DFT results

2×1 reconstruction of the clean Si(001) surface, reaction Ge2H6(g) → Ge2H5* + H* (dissociative adsorption) at neighbouring atoms of two dimers in one row (bare Si and bare Si), lateral cell area of 2.36 nm² by r2SCAN+rVV10 (remark: this method missed its lab check on barriers) => surface reaction barrier from the adsorbed reactant, E_act 0.19 eV, relative energy of the transition state (zero = separated reactants) -0.53 eV, E_a,rev 1.93 eV, overall reaction barrier, maximum energy rise from any state to a subsequent state 0.19 eV
self-trapped holes (a peroxide at charge +2) in amorphous In-Ga-Zn oxide (In:Ga:Zn = 1:3:6), on atoms within a few Å of an O site at the top of the valence band, originally bonded to Zn at 1.87 Å, Zn at 1.91 Å, Zn at 1.92 Å, Fermi level at the conduction band minimum, against the perfect film by DD-PBE0 (remark: a learned potential made the glass; not checked against measurements, and a related check on crystals missed; a single hole may be bound too weakly; one site in one model) => E_f (q = +1) 2.62 eV
the gas-phase silylation Al(CH3CH(CH3)O)(CH3)2 + Si2H6 → Al(CH3CH(CH3)O)(SiH3)(CH3) + SiH3CH3 by PW6B95-D3(BJ)//ωB97X-D3(BJ) (remark: not checked against measurements) => ΔH_rxn at 298 K -0.8 kJ/mol
reaction CH2C(O)CHC(CH)O* + O* → CH2C(O)CHC(C)O* + OH* on the Ru(10-11) surface by rev-vdW-DF2 (remark: not checked against measurements) => ΔE of reaction with adsorbates at infinite separation 0.18 eV
Ta(110) with a top layer of composition Ta0.75W0.25 by RPBE (remark: the added element's arrangement is assumed) => E_vac − E_F 4.59 eV
amorphous Ga-Zn oxide (Ga:Zn = 1:1), O atom (bonded to 2 Ga and 1 Zn; 3.02 Å from the defect) at interstitial H (charge +1; as a hydroxyl; nearest metals Ga at 2.4 Å, Ga at 2.6 Å, Zn at 2.6 Å, Zn at 2.6 Å and Zn at 2.6 Å) by DFT (r2SCAN) (remark: such values missed their lab check; a learned potential made the glass; includes a lasting rearrangement of the glass) => electric quadrupole coupling constant C_Q of the O-17 nucleus 6.07 MHz, η_Q 0.45
W (Im-3m, #229), P_{i}, energetically preferred site, P with 6 neighboring W by DFT (r2SCAN) => P vibrational energy ħω (lowest of three modes, frozen host lattice) 52 meV, P vibrational energy ħω (middle of three modes, frozen host lattice) 52 meV, highest of the three localised-mode energies of phosphorus (frozen host) 83 meV
amorphous In-Zn oxide (In:Zn = 1:5), In atom (bonded to 5 O; 2.94 Å from the defect) at an O vacancy holding two H (charge +2; as one H on metal and a hydroxyl; the missing O was bonded to 1 In and 3 Zn; nearest metals Zn at 1.9 Å, Zn at 2.2 Å, In at 2.3 Å, Zn at 2.8 Å and Zn at 3.1 Å) by LAK on r2SCAN geometries (remark: such values missed their lab check, which had only other elements; a learned potential made the glass) => C_Q (e²qQ/h) of ¹¹⁵In 129 MHz